Simulation summary

r2SCAN+rVV10 gives Sn₂AgSeS₃ (R-3m, rhombohedral) a ρ × λ (worst axis) of 29.6 ×10⁻¹⁶ Ω m².

r²SCAN gives La2Pd6Sn (P-3m1) a ρ × λ (worst axis) of 23.1 ×10⁻¹⁶ Ω m².

r²SCAN predicts that ScRh2Sb (I4/mmm) has a ρ × λ (worst axis) of 44.9 ×10⁻¹⁶ Ω m².

r²SCAN predicts that CuEuAs (P6₃/mmc, hexagonal) has a ρ × λ (worst axis) of 122 ×10⁻¹⁶ Ω m² and a spin polarisation of the current of 94 %.

r²SCAN predicts that Pd₁₃B₂ (P-1, triclinic) has a ρ × λ (worst axis) of 14.9 ×10⁻¹⁶ Ω m².

r²SCAN predicts that TiNbSnB (P-6m2) has a ρ × λ (worst axis) of 67.1 ×10⁻¹⁶ Ω m².

r²SCAN predicts that Ni₂Fe (C2/m, monoclinic) has a ρ × λ (worst axis) of 10.4 ×10⁻¹⁶ Ω m² and a spin polarisation of the current of 75 %.

r²SCAN gives Ag2Au2Bi (C2/m) a ρ × λ (worst axis) of 21.8 ×10⁻¹⁶ Ω m².

r²SCAN gives Mg₃Y₄ (P6/mmm, hexagonal) a ρ × λ (worst axis) of 15.9 ×10⁻¹⁶ Ω m².

r²SCAN predicts that Ti2Ni2In (P4/mbm) has a ρ × λ (worst axis) of 35.8 ×10⁻¹⁶ Ω m².

r²SCAN gives Pt₂PdCoLa₆ (R3, rhombohedral) a ρ × λ (worst axis) of 39.2 ×10⁻¹⁶ Ω m².

r²SCAN predicts that InCoLa (C2/m, monoclinic) has a ρ × λ (worst axis) of 63.4 ×10⁻¹⁶ Ω m².

r²SCAN gives Rh₃MgSr₂As₄ (P-4m2, tetragonal) a ρ × λ (worst axis) of 46.7 ×10⁻¹⁶ Ω m².

r²SCAN gives Ca3La3Si4 (Amm2) a ρ × λ (worst axis) of 101 ×10⁻¹⁶ Ω m².

r²SCAN gives Sn₃Ca₃Sr₄N₂ (Cmmm, orthorhombic) a ρ × λ (worst axis) of 984 ×10⁻¹⁶ Ω m².

r2SCAN+rVV10 gives AuLa₅Se₄ (Immm, orthorhombic) a ρ × λ (worst axis) of 49.3 ×10⁻¹⁶ Ω m².